protonolysis reaction TiI4 + CH3C(O)OH → Ti(CH3C(O)O)I3 + HI in the gas phase by ωB97X-D3(BJ) -> reacting Ti-I bond length in reactant 1 2.49 Å, Mayer bond order of the first reactant's reacting titanium–iodine bond 1.33, q$_{Hirshfeld}$(Ti) in the first reactant 0.17 e, R_H–O (reacting bond in reactant 2) 0.97 Å, BO_Mayer(H–O) of the reacting bond in reactant 2 0.95